Simulation summary

[mBJ] ZnIn2GeN4 in Fmm2: median energy of optical excitations = 7.399 eV
[rev-vdW-DF2] ordered SnSe₀.₇₅S₀.₂₅ in Cm: median energy of optical excitations = 2.150 eV, SnSe–SnS mixing energy (Cmcm endmembers as reference) = 4.195 meV atom⁻¹
[DFT (r2SCAN)] Sn in P43212: median energy of optical excitations = 1.765 eV
[hybrid DFT (HSE06)] MgSnGeO₃ in Cm: median energy of optical excitations = 6.186 eV
[M06-SX] AlGeS3 in P-31m: median energy of optical excitations = 7.381 eV
[DFT (r2SCAN)] triclinic ruthenium tetraphosphide: median energy of optical excitations = 4.331 eV
[r²SCAN0] fluorite calcium fluoride: median energy of optical excitations = 15.95 eV
[hybrid DFT (HSE06)] BaSr₃Ge₂As₄ in P2₁: median energy of optical excitations = 3.708 eV
[rev-vdW-DF2] Bi₃Sb₅O₄S₈ in Imm2: median energy of optical excitations = 2.021 eV, Bi₂OS₂–Sb₂OS₂ mixing energy (P4/nmm endmembers as reference) = -8.341 meV atom⁻¹
[rMGGAC] CsRbLiSb in P21/m: median energy of optical excitations = 3.673 eV
[BEEF-vdW] CaSnGeP₂ in R3m: median energy of optical excitations = 2.854 eV
[DFT (r2SCAN)] ordered Hf₀.₂₅Zr₀.₇₅O₂ in I4̄2m, neutral native hafnium interstitial (Hfᵢ), periodic cell with 24 atoms: median energy of optical excitations = 2.073 eV
[MS-B86bl] Si4PN3 in C2/m: median energy of optical excitations = 5.212 eV
[AK13] Mg5BeS3Te3 in Cm: median energy of optical excitations = 7.206 eV
[WC] SnSO in P213: median energy of optical excitations = 3.588 eV
[mBEEF] AgBS₂ in R3c, potassium atom occupying a silver lattice site (KAg), 1 out of 6: median energy of optical excitations = 6.595 eV